First-principles data

compound; theory; remark; result
Sr3SiO5(110)/Rb2Se(111) heterojunction; r2SCAN+rVV10 with HSE06 band edges; -; "VBO (Sr3SiO5 − Rb2Se) -1.01 eV; CBO (Sr3SiO5 − Rb2Se) 1.97 eV"
TiSi/Si(110), with segregated Ga; r2SCAN with HSE06 band edges; this method failed its lab check; "n-type SBH 0.49 eV; p-type SBH 0.63 eV"
Nb(110) on top of HfSiO4(110); r2SCAN+rVV10; this method failed a lab check: work of separation; work of separation per unit area 1.71 J/m2
Cu2GeTe3(121) on top of FeP2(001); r2SCAN+rVV10; this method failed a lab check: work of separation; work of separation per unit area 1.57 J/m2